Simulation summary

PBEsol+U gives Mn2Ta2O7 [Fd-3m, #227] (remark: not the ground state) a maximum local spin moment of 4.779 Bohr magnetons.
PBEsol gives Sn2WSiO8 [R3m] a mean atomic volume of 26.6 Å³ per atom.
r²SCAN+D4 gives zinc-blende GaP [F-43m] (-3% biaxial strain in the (001) plane, other dimensions held) a strain-induced change in total energy of 24.40 meV per atom and an average of the two in-plane principal stresses (tension taken as positive) of -7.054 GPa.
PBE predicts that Ba2ZrTiO6 [Amm2, #38] (+1% biaxial strain in the (100) plane) has a cell parameter a of 8.092 angstrom, a b-axis lattice constant of 5.976 angstrom, a lattice constant c of 6.024 angstrom, a ρ of 5.811 g/cc, a mean nearest-neighbour distance of 2.133 angstrom and a distance from barium to the closest atom in its first coordination shell of 2.824 angstrom.
r2SCAN predicts that Ga3P2As [Cm, #8] (Cm order) has a calculated band gap of 1.77 eV.
PBEsol gives Ti3VSi4 [Pmmm, #47] (+2.4% uniaxial strain along [100]) a mean atomic volume of 13.8 Å³ per atom.
PBE gives Ni [Fm-3m] (started as fcc) a cell parameter a of 3.518 angstrom, a ρ of 8.950 g/cc, a mean nearest-neighbour distance of 2.488 angstrom and a smallest separation between any nickel atom and another atom of 2.488 angstrom. In the lab, Ni (Fm-3m) shows a = 3.52 Å (cubic, 300 K) and a density of 8.85 g/cm³ (99.5% pure).
PBEsol gives PtNi3 [Pmmm] a cell parameter a of 2.598 angstrom, a b-axis lattice constant of 3.518 angstrom, a lattice constant c of 5.109 angstrom, a ρ of 13.20 g/cc, a mean nearest-neighbour distance of 2.468 angstrom and a distance from nickel to the closest atom in its first coordination shell of 2.410 angstrom.